We ran r2SCAN on N in an interstitial position (Nᵢ) in amorphous Si₃₃.₃₃O₆₆.₆₇ (at.%) (site-averaged, EF at the VBM, chemical potential referenced to molecular N₂) (remark: the same calculation in HSE06 failed its lab check; a learned potential made the glass) and found that its formation energy of the defect with charge +1 is 2.74 eV, its formation energy of the defect with charge 0 is 4.07 eV, its formation energy of the defect with charge -1 is 7.91 eV and its formation energy of the defect with charge -2 is 12.78 eV.
When amorphous (ZnO)₀.₆₀₅(In₂O₃)₀.₂₃₅(GeO₂)₀.₁₆ is calculated with r²SCAN+rVV10 (remark: a learned potential made the glass), the density (d) is 5.967 g/cc, the modulus of elasticity is 95.692 GPa, the mean cation coordination number is 4.756, the mean bond length is 2.049 Å and the energy of formation ΔEf is -1.675 eV atom⁻¹.
We ran r2SCAN on amorphous (Y₂O₃)₀.₆₈₁(TiO₂)₀.₃₁₉ (remark: a learned potential made the glass) and found that its static dielectric constant is 20.091.
We ran HSE06 on Cd at the Al position (Cd_Al) in amorphous Al₄₀O₆₀ (at.%) (remark: this method failed its lab check; a learned potential made the glass) and found that its std. dev. of the 0/-1 charge transition level (above VBM, over sites) is 0.41 eV.
When a N interstitial (Nᵢ) in amorphous Hf₁₈.₁₈Si₁₈.₁₈N₁₈.₁₈O₄₅.₄₅ (at.%) is calculated with HSE06 (remark: this method missed its lab check in oxides; a learned potential made the glass; only 2 of 6 sites gave a value), the σ[ε_vert(-2→-1) − E_VBM] over sites is 0.02 eV.
When amorphous Ge27Si18Se55 is calculated with r²SCAN+D3 (remark: a learned potential made the glass), the per-atom formation energy is -0.218 eV atom⁻¹.
We ran r²SCAN+rVV10 on amorphous B₅₅C₂₈N₁₇ (density 2.530 g/cm³) (remark: a learned potential made the glass) and found that its minimum thermal conductivity at 300 K (Cahill-Pohl model) is 1.9 W m-1 K-1, its Cahill–Pohl κ_min in the high-temperature limit is 3.8 W m-1 K-1, its vL is 12.3 km/s and its transverse sound velocity is 7.18 km/s.
We ran r²SCAN+rVV10 on amorphous Ge₁₈Te₄₄Se₃₈ (remark: a learned potential made the glass) and found that its specific heat capacity in the harmonic approximation at 500 K is 0.247 J/(g K) and its specific heat capacity in the harmonic approximation at 600 K is 0.249 J/(g K).